In7P3AsSb3 in Cm, substitutional germanium impurity at the phosphorus site (Ge(P)) (site 2 of 3), 1-in-9 replacement by r2SCAN -> theoretical E_gap (HOMO-LUMO) 0.000 eV
ZnIn2S2Se2 in P1, substitutional arsenic impurity at the sulfur site (As(S)) (site 2 of 2), 1-in-10 replacement by PBEsol -> theoretical E_gap (HOMO-LUMO) 0.170 eV
Pb4SSe2Te in P2/m, neutral lead antisite on the tellurium site (Pb(Te)), 32 atoms per supercell by r2SCAN+rVV10 (remark: doubtful: the moment doesn't fit the electron count, so bands are partly filled on this k-mesh) -> theoretical E_gap (HOMO-LUMO) 0.000 eV
In3Ga3P2As4 in P1, neutral vacancy on the arsenic sublattice (V(As)) (site 4 of 4), 24 atoms per supercell by r2SCAN+D4+SOC -> theoretical E_gap (HOMO-LUMO) 0.000 eV
γ-InSe in R3m, substitutional vanadium impurity at the selenium site (site 1 of 2), 1-in-14 replacement by rVV10 -> theoretical E_gap (HOMO-LUMO) 0.000 eV
Cd7HgSe7Te in P3m1 by PBEsol -> theoretical E_gap (HOMO-LUMO) 0.000 eV
Pb6CdSnS8 in P2/m, neutral native tin interstitial (Sn(i)), 32 atoms per supercell by HSE06 -> theoretical E_gap (HOMO-LUMO) 0.072 eV
CsMgInAs2 in C2/m, neutral vacancy on the arsenic sublattice (V(As)) (3-fold site), 30 atoms per supercell by TASK -> theoretical E_gap (HOMO-LUMO) 0.000 eV